1. SiFI2* on Co/Si-terminated CoSi(100): r2SCAN+rVV10//rev-vdW-DF2 (remark: the same calculation in rev-vdW-DF2 missed its lab check; some starts fell apart, so it may be short-lived; the slab's lower magnetic state isn't used) formation energy (against HF(g), SiH4(g), HI(g) and H2(g)) -5.20 eV
2. CCCO* on Ru(10-15): rev-vdW-DF2 (remark: this method missed its lab check) formation energy (against CH4(g), H2O(g) and H2(g)) 3.52 eV
3. near-interfacial H_i defect in an a-SiO2/a-InGaZnO4 stack, 6.0 Å into the amorphous SiO2 from interface 2, bonded to 1 O at charge +1, bonded to 1 Si at charge -1, Fermi level at the VBM of amorphous InGaZnO4, against H2 molecules: HISS (remark: one site in one model; not checked against measurements) formation energy (charge 0) 2.33 eV
4. CH3C(C)CH adsorbed on Ni(111): RPBE//rev-vdW-DF2 (remark: the same calculation in rev-vdW-DF2 missed its lab check) formation energy (against CH4(g) and H2(g)) 5.37 eV
5. SiH2Cl adsorption on Ni-terminated δ-Ni2Si(100), axes ordered b < a < c: r2SCAN+rVV10//rev-vdW-DF2 (remark: the same calculation in rev-vdW-DF2 missed its lab check) formation energy (against SiH4(g), HCl(g) and H2(g)) -3.06 eV
6. one added water molecule (whole or as two hydroxyls) in amorphous In-Ga-Zn oxide (In:Ga:Zn = 1:1:2), at a site beside a void where it rests at charge 0 as two hydroxyls, with O bonded to Ga at 1.86 Å, In at 2.21 Å, and O bonded to Zn at 1.96 Å, Zn at 2.11 Å, In at 2.22 Å, Fermi level at the conduction band minimum, against water vapour: HISS (remark: a learned potential made the glass; not checked against measurements, and a related check on crystals missed; without dispersion; one site in one model) formation energy (charge 0) -1.20 eV
7. interstitial O in amorphous In-Zn oxide (In:Zn = 2:1), at a site where it rests at charge 0 as a peroxide ion, with O bonded to In at 2.26 Å, In at 2.31 Å, In at 2.34 Å, and O bonded to In at 2.22 Å, In at 2.33 Å, Zn at 2.47 Å, Fermi level at the conduction band minimum, against ½O2: DFT (r2SCAN) (remark: a learned potential made the glass; not checked against measurements, and a related check on crystals missed; one site in one model) formation energy (charge 0) 0.37 eV, formation energy (charge -2) -0.60 eV
8. Mo(CH3C(CH2)(CH3)N) adsorbed on Mo(111): rev-vdW-DF2 (remark: this method missed its lab check) formation energy (against Mo(s), CH4(g), NH3(g) and H2(g)) 1.82 eV
9. Cl_i defect in amorphous Ga-Zn oxide, cation ratio Ga:Zn = 1:1, at a site where it rests at charge -1 as a chloride ion, with Cl bonded to Zn at 2.26 Å, Zn at 2.38 Å, Ga at 2.67 Å, Fermi level at the conduction band minimum, against ½Cl2: HSE06 (relaxed in HSE06) (remark: a learned potential made the glass; not checked against measurements; one site in one model) formation energy (charge -1) -0.84 eV
10. cyclo[CH2CH2CH2CHCHCH] adsorbed on Mo/Si-terminated tetragonal MoSi2(110): RPBE//rev-vdW-DF2 (remark: the same calculation in rev-vdW-DF2 missed its lab check) formation energy (against CH4(g) and H2(g)) 6.71 eV
11. SiH2CH3 adsorbate on PtSi(011) with Si termination, indexed with axes b < a < c: optB88-vdW//rev-vdW-DF2 (remark: the same calculation in rev-vdW-DF2 missed its lab check) formation energy (against CH4(g), SiH4(g) and H2(g)) -0.80 eV
12. SiF surface species on a NbSi2(10-12) slab with silicon termination: rev-vdW-DF2 (remark: this method missed its lab check) formation energy (against HF(g), SiH4(g) and H2(g)) -1.89 eV
13. CF3C(O)CC(CF3)O* on Rh(211): optB88-vdW//rev-vdW-DF2 (remark: the same calculation in rev-vdW-DF2 missed its lab check) formation energy (against H2O(g), CH4(g), HF(g) and H2(g)) 8.64 eV
14. C2H5/θ-CuAl2(001) (Al termination, O precoverage 10.9 nm⁻²), 1.46 nm² cell: r2SCAN+rVV10//rev-vdW-DF2 (remark: the same calculation in rev-vdW-DF2 missed its lab check on clean surfaces; the surface itself rearranges; an adsorbed state may be short-lived; the layer has a lower arrangement that the search missed; may include a further rebuilding of the surface) formation energy (against CH4(g) and H2(g)) 0.40 eV, change in adsorption energy from the clean surface (positive if weaker) -0.61 eV
15. O vacancy near the interface of Hf0.5Zr0.5O2/SiO2 on the (001) surface of Si, 0.1 Å into the amorphous SiO2 from interface 3, the second interface of SiO2 with Hf0.5Zr0.5O2, at a site bonded to 2 Hf + 1 Zr, Fermi level at the VBM of Si, against O2 molecules: hybrid DFT (HSE06) (remark: one site in one model; not checked against measurements) formation energy (charge +1) 5.56 eV, formation energy (charge 0) 5.92 eV
16. interstitial H atom near the interface of a HfO2 layer on Si(001), 7.9 Å into the Si from interface 2, the lower (001) face of Si against HfO2, bonded to 2 Si at charge +1, bonded to 1 Si at charge -1, Fermi level at the VBM of Si, against H2 molecules: hybrid DFT (HSE06) (remark: one site in one model; not checked against measurements) formation energy (charge 0) 1.73 eV, formation energy (charge -1) 2.44 eV
17. interstitial H atom near the interface of a Si4O5N2 layer on Si(001), 0.9 Å into the Si from interface 2, bonded to 1 N at charge +1, bonded to 1 Si at charge -1, Fermi level at the VBM of Si, against H2 molecules: HISS (remark: one site in one model; not checked against measurements) formation energy (charge +1) -0.08 eV, formation energy (charge 0) 1.44 eV
18. interstitial Cl in amorphous InGaZnO4 of low density (5.53 g/cm³), at a site where it rests at charge -1 as a chloride ion, with Cl bonded to Zn at 2.30 Å, Zn at 2.51 Å, In at 2.77 Å, Fermi level at the conduction band minimum, against ½Cl2: DD-PBE0 (remark: a learned potential made the glass; not checked against measurements; one site in one model) formation energy (charge -1) -0.98 eV
19. CF3C(O)O adsorbed on Ir(111): rev-vdW-DF2 (remark: this method missed its lab check) formation energy (against H2O(g), CH4(g), HF(g) and H2(g)) 3.76 eV
20. fluorine-on-oxygen substitutional defect in amorphous indium-gallium-zinc oxide (In:Ga:Zn molar ratio of 4:1:1), at an O site originally bonded to Ga at 1.98 Å, In at 2.11 Å, In at 2.23 Å, In at 2.43 Å, Fermi level at the conduction band minimum, against ½F2 and ½O2: DD-PBE0 (remark: a learned potential made the glass; not checked against measurements; one site in one model) formation energy (charge +1) -0.97 eV
21. cyclo[CH(SiH)CHCHCHCH] adsorbed on Si-terminated C54-TiSi2(111): r2SCAN+rVV10//rev-vdW-DF2 (remark: the same calculation in rev-vdW-DF2 missed its lab check) formation energy (against SiH4(g), CH4(g) and H2(g)) 6.04 eV
22. interstitial H near the interface of Al2O3 on As-terminated In0.5Ga0.5As(001), 0.3 Å into the amorphous Al2O3 from interface 2, the lower As-terminated (001) face of In0.5Ga0.5As against Al2O3, bonded to 1 O at charge +1, bonded to 2 Al at charge -1, Fermi level at the VBM of In0.5Ga0.5As, against H2 molecules: hybrid DFT (HSE06) (remark: one site in one model; includes a wider rearrangement of the stack; not checked against measurements) formation energy (charge +1) 0.05 eV
23. cyclo-CH2CH2CHCHCH_ads at the N/Ti-terminated TiN(100) surface: optB88-vdW//rev-vdW-DF2 (remark: the same calculation in rev-vdW-DF2 missed its lab check) formation energy (against CH4(g) and H2(g)) 4.49 eV
24. interstitial fluorine in amorphous indium gallium zinc oxide (In:Ga:Zn = 1:3:6), at a site where it rests at charge -1 as a fluoride ion, with F bonded to Zn at 1.98 Å, Zn at 1.98 Å, Fermi level at the conduction band minimum, against ½F2: DFT (r2SCAN) (remark: a learned potential made the glass; not checked against measurements; one site in one model) formation energy (charge -1) -3.22 eV